Simulation summary

Sn on Ga's site with added H near the interface of amorphous Al2O3 on β-Ga2O3(-201), 0.5 Å from interface 1 on the β-Ga2O3 side | HISS (remark: one site in one model; includes a wider rearrangement of the stack; the same calculation in HSE06 missed its lab check) | transition level above valence band of β-Ga2O3 (+2/0): 4.13 eV
near-interface O vacancy in a-SiO2/β-Ga2O3(-201), site with 3 Ga nearest neighbours, 1.7 Å into β-Ga2O3 from interface 1 | r²SCAN (remark: one site in one model; a nearby site is lower; a lower state of another sort isn't counted; not converged with the cell's size; the same calculation in HSE06 missed its lab check) | transition level above valence band of β-Ga2O3 (+2/0): 2.10 eV